compound	system	theory	Y-O distance at the transition state (a bond that the reaction forms) [Å]	H-O distance at the transition state (a bond that the reaction forms) [Å]	H-C distance at the transition state (a bond that the reaction forms) [Å]	O-H distance at the transition state (a bond that the reaction breaks, shorter of two) [Å]	O-H distance at the transition state (a bond that the reaction breaks, longer of two) [Å]	Y-C distance at the transition state (a bond that the reaction breaks, shortest of 5) [Å]
low-cristobalite SiO2(101) carrying 4.9 single (Q³) SiOH groups per 100 Å²	reaction O-Y(C5H5)2* + H2O → O-Y(C5H5)(OH)* + CpH (co-reactant's ligand exchange; following O-H* + YCp3 → O-Y(C5H5)2* + CpH; the grafted Y is bonded to one O and one OH of the surface), 1.63 nm² cell	r2SCAN+rVV10	2.21	1.43	1.26	1.05	1.42	2.73